Calculated properties

crystal	space group	case	theory	remark	result	measured
rhombohedral Zn$_3$In$_2$Te$_6$	R3	(10$\bar{1}$7) slab	r²SCAN+rVV10	-	surface energy 0.51 J/m²	-
andalusite (Al$_2$SiO$_5$)	-	-	r²SCAN	-	shear modulus 98 GPa; Young's modulus 243 GPa	shear modulus = 99.1 GPa (andalusite, single crystal, 298 K, isotropic aggregate value); Al2SiO5 (sillimanite, Pnma): Young's modulus = 235.9 GPa
moganite (SiO$_2$)	-	-	r²SCAN	-	shear modulus 29 GPa; Young's modulus 64 GPa	SiO2 (amorphous, glass): shear modulus = 31 GPa; SiO2 (amorphous, vitreous silica): Young's modulus = 72 GPa
Ag4SnP10	R3m	-	r²SCAN	-	shear modulus 37 GPa; Young's modulus 94 GPa	-
monoclinic Al$_4$GeSi$_3$O$_{14}$	P2	spin-paired calculation	r²SCAN	-	density 3.43 g/cm³; cohesive energy 6.25 eV/atom	-
monoclinic PbSO$_3$	P2$_1$/m	-	HSE06	-	net moment 0.00 μB per atom	-
orthorhombic ZnAlSbTe	Pmn2$_1$	-	r²SCAN+rVV10	-	density 4.95 g/cm³; energy above competing phases 9 meV/atom; cohesive energy 3.04 eV/atom	-
orthorhombic YWB$_4$	Pbam	(041) slab	r²SCAN+rVV10	-	work function 4.14 eV	-
orthorhombic In$_2$AsTe$_3$	Immm	-	r²SCAN+rVV10	-	volume 28.3 Å³ per atom	-
cubic Au$_4$Hg$_9$	I$\bar{4}$3m	-	r²SCAN	-	volume 22.2 Å³ per atom	-
orthorhombic Ru$_3$AuAl$_4$	Pmmm	(011) slab	r²SCAN	-	surface energy 2.43 J/m²	-
monoclinic CdAu$_2$GeTeSe$_3$	Cm	-	the study of doping limits (r²SCAN+rVV10, against HSE06's band edges)	-	n-type doping limit below the conduction-band bottom 0.65 eV	-
monoclinic HgZn$_{15}$O$_{16}$	Cm	-	r²SCANh	-	energy of formation -1.57 eV per atom	-
rhombohedral Y$_3$Zr$_5$N$_8$	R$\bar{3}$m	(01$\bar{1}$2) slab	r²SCAN	-	surface energy 1.40 J/m²	-
Y2AsSe	P4/mmm	-	r²SCAN	-	bulk modulus 84 GPa	-
trigonal Li$_2$TiO$_2$F	P$\bar{3}$m1	-	r²SCAN	-	net moment 0.00 μB per atom	-
orthorhombic Ge$_5$Te$_4$S	Imm2	-	r²SCAN+rVV10	-	volume 25.8 Å³ per atom	-
monoclinic RbNa$_2$NbO$_4$	P2$_1$/m	-	r²SCAN	-	net moment 0.00 μB per atom	-
monoclinic Ni$_3$Zn$_{22}$	C2/m	-	r²SCAN	-	volume 13.6 Å³ per atom	-
monoclinic Mg$_7$Si$_8$O$_{22}$(O$_2$)	C2/m	-	a fit to the RPA's screening (on r²SCAN's bands)	-	inverse range of the screening 1.41 Å⁻¹	-
hexagonal Mg$_2$IrGe	P6$_3$/mmc	-	r²SCAN	-	density 7.54 g/cm³; energy above competing phases -76 meV/atom; cohesive energy 4.13 eV/atom; states at Fermi level 0.26 per eV per atom	-
Heusler LiPd$_2$Ge	-	(331) slab	r²SCAN	-	surface energy 0.98 J/m²	-
trigonal InGeS$_3$	P$\bar{3}$1m	-	HSE06+D3	-	calculated band gap 1.92 eV	-
orthorhombic HgGeN$_2$	Pna2$_1$	-	a search for surface states (r²SCAN)	may differ on a face or cut of like energy; a narrow gap among heavy atoms, without spin-orbit coupling	calculated reach of empty surface states into the gap 0.00 eV; calculated reach of filled surface states into the gap 0.06 eV; calculated part of the gap that surface states fill 0.06 eV	-